DFT results

[HSE06 on r2SCAN geometries] amorphous InGaZnO4 with a low mass density of 5.53 g cm⁻³, O atom (bonded to 1 In, 1 Ga and 1 Zn; 2.93 Å from the defect) at an O vacancy holding one H (charge -1; as H on metal; the missing O was bonded to 3 In and 1 Ga; nearest metals Zn at 1.4 Å, In at 1.8 Å, In at 2.3 Å, Ga at 3.0 Å and Ga at 3.5 Å) (remark: such values missed their lab check; a learned potential made the glass; metals trap two of the electrons, and in HSE06 such forms are almost never as stable as charge +1; includes a lasting rearrangement of the glass): nuclear quadrupole coupling constant C_Q of ¹⁷O = 4.77 MHz